Calculated properties

| formula | space group | case | functional | remark | isotropic ¹⁷O hyperfine coupling a [MHz] | axial ¹⁷O hyperfine coupling b (A∥ = a + 2b) [MHz] | quadrupole coupling eQVzz/h of ¹⁷O [MHz] | net spin on the atom (in its Voronoi cell) [electrons] |
|---|---|---|---|---|---|---|---|---|
| HfO$_2$ | Pca2$_1$, No. 29 | Ti dopant on a Hf site, charge -2, spin 1, about C1 symmetry, nucleus: O with 3 Hf at 2.11 to 2.17 Å and 1 Ti at 2.19 Å, 2.19 Å from the atom with the most spin | DD-PBE0 on HSE06 geometries | the electron may be partly the host's own | 2.08 | 0.51 | -1.38 | 0.032 |
| monoclinic ZrO$_2$ | P2$_1$/c, No. 14 | Si–Nb complex ($\mathrm{Si_{Zr}}$–$\mathrm{Nb_{Zr}}$), charge 0, spin 1/2, about C1 symmetry, nucleus: O with 1 Si at 1.68 Å, 2 Zr at 2.36 to 2.82 Å and 1 Nb at 2.51 Å, 2.51 Å from the atom with the most spin | PBEsol on HSE06 geometries | - | -2.43 | -1.64 | -4.83 | 0.015 |